{"compound": "orthorhombic AlBN2", "space_group": "Cmm2, no. 35", "method": "DFT (LDA)", "remark": "doubtful: it includes the strain energy of another functional's geometry", "formation energy from the elements [eV/atom]": -1.09}